Calculations on B₂S₃ in Cmc2₁ (+0.5% uniaxial strain parallel to [100]) with GGA-PBEsol (remark: without LO-TO splitting) yield a top optical phonon of 713 cm-1.